Within GGA-PBEsol, Mg2NiPdO6 (space group #146) is found to have a volume of 10 Å³ per atom. Hf substituting for Cr in C40 CrSi2 (space group P6222) (1 in 9) was studied in HSE06, where its theoretical widest gap near the Fermi level equals 0.360 eV. In experiments on undoped CrSi2 (P6222), the band gap is 0.3 eV (approximate value).